DFT results

We ran HSE12s on TaNbMoP3 (space group No. 38) and found that its density of states within about 0.4 eV of the Fermi level is 0.240 states/eV per atom.

We ran DFT (r2SCAN) on the neutral Va_{Zn} defect (site 1 of 4) in zinc oxide (space group No. 160) (32-site supercell) (remark: doubtful: the moment doesn't fit the electron count, so bands are partly filled on this k-mesh) and found that its net spin moment of the cell is 1.754 μB and its largest spin moment on one atom is 0.401 μB.

We ran PET-MAD-S 1.6 (machine-learned potential) on the (001) facet of Hf2Mo2C3 (space group No. 12) (10.4 Å thick) and found that its surface energy is 2.24 J/m2.

When the Fe_{Pt} defect in V7Pt (space group No. 229) (substituted fraction x = 1/4) is calculated with DFT (PBEsol) (remark: doubtful: the average over energy may be far from the value at the Fermi level itself, and can even change the other way), the density of states within about 0.4 eV of the Fermi level is 1.143 states/eV per atom.

When Ti8FeCo3In4 (space group No. 1) is calculated with PET-OMat-S (machine-learned potential), the bulk modulus is 98 GPa.

We ran DFT (PBEsol) on the (010) surface of Hg3SSe2 (space group Cc) (19.3 Å film) and found that its electron affinity is 5.23 eV.

We ran DFT (PBEsol) on a slab model of the (111) surface of tantalum dihydride (ca. 10 Å thick) (remark: doubtful: the average over energy may be far from the value at the Fermi level itself, and can even change the other way) and found that its density of states within about 0.2 eV of the Fermi level is 0.448 states/eV per atom.

We ran DFT (PBEsol) on V substituting for Mn in Mn2FeGe (space group P4/mmm) (1 in 16) (remark: doubtful) and found that its density of states within about 0.4 eV of the Fermi level is 0.769 states/eV per atom, its spin polarisation near the Fermi level is 15.16 %, its net spin moment of the cell is 43.95 μB and its largest spin moment on one atom is 2.166 μB.

When the P_{C} defect in Al4CN2O (space group No. 121) (substituted fraction x = 1/5) is calculated with r2SCAN+D3(BJ)-ATM (remark: doubtful), the calculated widest gap near the Fermi level is 1.981 eV.

When a slab model of the (111) surface of Mn3Rh (≈8 Å thick, Mn → Ir substitution at the outermost Mn sites) is calculated with PBEsol+DMFT, the largest lasting moment of a d shell in the paramagnet is 1.021 μB, the largest instantaneous moment of a d shell is 2.294 μB and the mass enhancement of the quasiparticles is 1.682.

We ran MS-B86bl on the (110) facet of Ca3Mg4Sc (space group No. 123) (8.0 Å thick) and found that its density of states within about 0.2 eV of the Fermi level is 1.068 states/eV per atom.

We ran hybrid DFT (HSE06) on the (11-20) facet of Nb4W2Mo3 (space group No. 164) (4.5 Å thick) and found that its calculated band gap is 0.00 eV.

When the (001) surface of RuSeTe (space group P213) (9.2 Å film) is calculated with MS0, the electron affinity is 4.18 eV.

When the (10-10) facet of SrZn2 (space group No. 194) (15.0 Å thick) is calculated with MACE-MPA-0 (machine-learned potential), the surface energy is 0.47 J/m2.

We ran r2SCAN+rVV10 on the (001) surface of pyrite-type PbO2 (space group Pa-3) (10.8 Å film) and found that its surface energy is 1.34 J/m2.

When an atomically thin sheet of Hf2Zr2SnS10 (space group No. 12) (number of layers: 1) is calculated with HISS, the calculated smallest direct gap is 2.684 eV and the hole mass (harmonic mean over directions) is 0.469 m_e.